Computed values

When tetragonal YIrNiP₂ (space group I-4m2, No. 119) is calculated with LDA, the density of states within about 0.2 eV of the Fermi level is 0.619 states/eV per atom.